Computed values

Formula, System, Method, Remark, IR intensity per cell with the field normal to the surface [km/mol]
amorphous SiO2 with 4.1 OH per nm², "band of the antisymmetric Si-O stretch of OH bonded to Si (mixed with the bend of OH bonded to Si; one mode per cell) at the reacting site before the step O-H* + (O)2Hf(C5H5)(NMe2)* → (O)3Hf(C5H5)* + HNMe2 (earlier: HfCp(NMe2)3 binds at O-H and loses NMe2 as HNMe2, then the grafted group loses NMe2 as HNMe2 to another O-H), 1.5 nm² cell", rev-vdW-DF2, "not checked against measurements; one small patch, and a learned potential made the glass", 8.0